Simulation summary

Calculations on a Mn atom occupying a Hf lattice site (Mn$_\text{Hf}$) in 1T-HfS$_{2}$ with DFT-HSE06 (remark: may be too deep; this method missed its lab check on levels) yield a zero phonon line (electron capture at charge 0) of 1.08 eV, a relaxation energy (electron capture at charge 0) of 0.58 eV, a mean phonon energy (electron capture at charge 0) of 32 meV, a lower bound on the Huang Rhys factor (electron capture at charge 0) of 18.0, a classical barrier to nonradiative capture (electron capture at charge 0) of 0.11 eV and an emission peak if radiative (electron capture at charge 0) of 0.50 eV.
Calculations on the protonolysis reaction SiF$_{4}$(g) + CH$_{3}$CH$_{2}$OH(g) → SiF$_{3}$OCH$_{2}$CH$_{3}$(g) + HF(g) with transition-state theory with Eckart tunneling on ωB97M-V//ωB97X-D3(BJ) (remark: this method missed its lab check on rates) yield a log10 of the rate constant in cm³ molecule⁻¹ s⁻¹ (100 °C, high-pressure limit) of -24.1, a log10 of the rate constant in cm³ molecule⁻¹ s⁻¹ (200 °C, high-pressure limit) of -22.1, a log10 of the rate constant in cm³ molecule⁻¹ s⁻¹ (300 °C, high-pressure limit) of -20.7 and a log10 of the rate constant in cm³ molecule⁻¹ s⁻¹ (400 °C, high-pressure limit) of -19.7.
With rev-vdW-DF2, we obtain for Ni(CH$_{2}$CHCH$_{2}$)$_{2}$ adsorbed on (110)-oriented, Al/Ni-terminated NiAl after prior adsorption of 5.3 C$_{2}$H$_{5}$ per nm² (simulation cell of 0.94 nm² in the surface plane) (remark: this method missed its lab check on clean surfaces; the layer has a lower arrangement that the search missed) an adsorption energy (negative if bound) of -0.47 eV.
With r2SCAN+rVV10, we obtain for a surface Pt atom (bonded to 9 Pt, and to C and Ni of the adsorbate; 0.1 Å above the adsorbate-free surface's top heavy atom) beside the adsorbed product of the step Ni(CO)4 → Ni(CO)3* + CO* on uncovered (111) face of platinum (at a coverage of 0.94/nm²) (remark: the program warned about the relaxation's electronic state; the product may have lower forms) a shortest bond length Pt-Pt of 2.77 Å, a longest bond length Pt-Pt of 2.88 Å, a bond length Pt-C (to the adsorbate) of 2.10 Å and a bond length Pt-Ni (to the adsorbate) of 2.59 Å.
With RPBE//rev-vdW-DF2, we obtain for Al(CH$_{3}$CH(CH$_{2}$)CH$_{3}$)(CH$_{2}$CHCH$_{2}$)(ad) dissociation to Al(CH$_{2}$CHCH$_{2}$)(ad) + CH$_{3}$CH(CH$_{2}$)CH$_{3}$(ad) over Ni$_{2}$Al$_{3}$(10$\bar{1}$1) (Al termination) an activation barrier from the adsorbed reactant of 0.82 eV.
Calculations on a Mg vacancy defect neighboring an Al atom occupying a Mg lattice site (Vac$_\text{Mg}$–Al$_\text{Mg}$) in MgO (space group No. 225) (charge 0, spin 1/2, about Cs symmetry, nucleus: Al with 6 O at 1.91 to 2.06 Å, part of the defect, 3.58 Å from the atom with the most spin) with DFT-HSE06 (remark: HSE06, which gave the structure, may spread the hole too far; its structure isn't quite that of the measured centre; the isotropic part lacks core polarization) yield an isotropic ²⁷Al hyperfine coupling a of -0.96 MHz and an axial ²⁷Al hyperfine coupling b (A∥ = a + 2b) of 0.37 MHz.
Calculations on an Ir atom occupying a Ti lattice site (Ir$_\text{Ti}$) in rutile (TiO$_{2}$) (overall spin moment 1 μB when the defect charge is 0, 0 μB when it is -1) with DFT-r2SCAN (remark: depends on the cell's size) yield a mass-weighted displacement ΔQ between the charge states (0/-1) of 1.21 amu^½ Å and a largest displacement of an atom between the charge states (0/-1) of 0.07 Å.
With r2SCAN+rVV10, we obtain for a shorted HfO$_{2}$-based FeCAP (Pca21 phase, (111) orientation) with Cr(111) electrodes (abrupt single-domain model, 6 cation planes across the film, bcc Cr lattice-matched to the film by strain, cubic fluorite as the polarization reference) (remark: not checked against measurements; the electrode is strained by up to 5.6%; sensitive to spin) an electric displacement field in the film's middle of 39.2 μC/cm².